Computed values

crystal; space group; case; measured; functional; remark; result
Ta2Ti2Ir3Rh intermetallic; Fmmm; at the lattice parameters of Ta2Mn2Ir3Rh; -; DFT (r2SCAN); -; calculated band-gap energy 0.00 eV
γ′-trinickel aluminide; Pm-3m; -; saturation moment per atom 0.0575 μB (L12); DFT (LDA); -; magnetization M 0.09 Bohr magnetons per atom
Ag1 Cu1 S6 Sc2 Sn2; Cm; uniaxial [100] strain of +1%; -; DFT (PBEsol); doubtful; low-frequency dielectric constant 36.6
MgPdO3; R-3; -; -; DFT (PBEsol); -; average volume per atom 10.5 Å³ per atom
B-tantalum(V) oxide; -; at p = 9 GPa; Ta2O5 (phase not stated) at ambient pressure: band gap 4.2 eV (300 K); DFT (PBEsol); -; calculated band-gap energy 3.33 eV
Nb2GaC MAX phase; P63/mmc; -; -; hybrid DFT (HSE06); -; average volume per atom 14.3 Å³ per atom
As1 N3 Nb2 Ta2; Pmm2; (001)-plane biaxial strain: -0.8%; -; DFT (r2SCAN); -; "unit-cell edge length a 2.960 angstrom; b lattice parameter 3.008 angstrom; length of lattice vector c 11.03 angstrom; density ρ 11.24 g/cm^3; nearest-neighbor distance averaged over all atoms 2.289 angstrom; shortest bond length from N to its first coordination sphere 2.253 angstrom"
KNa2BiBr6 (potassium sodium bismuth bromide); R3; +1.6% equibiaxial strain in (0001), other strain components zero; -; DFT (r2SCAN); -; "strain energy 1.967 meV atom⁻¹; average of the two in-plane principal stresses (tension taken as positive) 0.559 GPa"
copper(I) dicyanamide; Cmcm; (010)-plane biaxial strain: -1%; -; HISS; -; calculated lowest direct bandgap 4.716 eV
Ba4 Br1 F1 P2; P2/m; -; -; DFT (PBEsol); -; lowest optical phonon frequency at Γ (imaginary shown as negative) -86.95 cm⁻¹
Ag5 Br1 I4; I4/mmm; -; -; PET-MAD-S 1.6 (machine-learned potential); -; formation energy from the elements -0.41 eV atom⁻¹
Se1 Te1 W1; P-3m1; -; -; r2SCAN+rVV10; -; average volume per atom 23.3 Å³ per atom